With MACE-MPA-0 (machine-learned potential), we obtain for Ge2 Ni2 Pd1 Pt1 (P2_1/m) a mean atomic volume of 14.0 Å³ per atom. With HSE06, we obtain for MoN2 (P-6m2) a computed band gap Eg of 1.26 eV. With r2SCAN, we obtain for Li1 Se2 Tl1(110) (I-42d) (8.4-Å-thick slab) an electron affinity of 4.61 eV. As measured, ZnSe (zincblende, F-43m) has a bulk modulus of 62 GPa (ultrasonic). Calculations on ZnSe (P4/nmm) with rVV10 yield an incompressibility of 28 GPa. With revTPSS, we obtain for germanium monotelluride (Fmmm) a density of states within about 0.4 eV of the Fermi energy of 0.277 states/eV per atom. With r²SCAN+D3(BJ), we obtain for a neutral N interstitial in LaZrNO2 (Pnma) (40-atom cell) a net spin magnetization integrated over the cell of 1 μ_B and a largest local magnetic moment (spin contribution) of 0.228 μ_B. With GW (G₀W₀@HSE06), we obtain for a neutral Na-on-Ag antisite (NaAg) in Ag1 F2 Na1 (P6_3/mmc) (32 atoms per supercell) a computed maximum gap around the Fermi energy of 5.194 eV and a computed gap between the highest occupied and lowest unoccupied levels of 5.194 eV. Calculations on an ultrathin sheet of silicon monotelluride (R-3m) (2 ML) with LDA yield a cleaving energy of 0.19 J/m2. Calculations on Ag1 Al3 Mn2 (P4/mmm) with PBEsol yield a mean atomic volume of 13.7 Å³ per atom. With HSE06, we obtain for C1 Sb1 Ti2 (P6_3/mmc) a computed band gap Eg of 0.00 eV. Calculations on an ultrathin sheet of platinum ditelluride (C2/m) (layer count 1) with rVV10 yield an electron affinity of 4.24 eV. With rev-vdW-DF2, we obtain for beryllium selenide (P-3m1) a c33 of 36.92 GPa, a c44 of 5.80 GPa and a Hill-averaged Poisson ratio of 0.260. Calculations on Mg2 O3 Sr1(010) (Immm) (6.2-Å-thick slab) with HSE06 yield a computed minimum vertical band gap of 3.337 eV. With r2SCAN, we obtain for Ge7 Nb10(10-11) (P-31m) (8.4-Å-thick slab) a nearest-neighbor distance averaged over all atoms of 2.618 angstrom, a geometric slab thickness excluding atomic radii of 7.474 angstrom and a separation of the closest pair of atoms of 2.538 angstrom. With BEEF-vdW, we obtain for a neutral N interstitial in Fe6Co4PdNi (P2/m) (24-atom cell) a density of states within about 0.4 eV of the Fermi energy of 0.918 states/eV per atom, a spin polarization near the Fermi level of -58.90 %, a net spin magnetization integrated over the cell of 46.04 μ_B and a largest local magnetic moment (spin contribution) of 2.773 μ_B. With r²SCAN+rVV10, we obtain for Mn2 Ta1 Ti3(110) (P4/mmm) (8.4-Å-thick slab) a density of states within about 0.2 eV of the Fermi energy of 0.972 states/eV per atom.